At the HSE12s level, orthorhombic GaCdTiMg (Pmmm) shows a DOS within ~0.2 eV of EF of 0.324 states/eV per atom and a mean Fermi speed of 6.440 10⁵ m/s.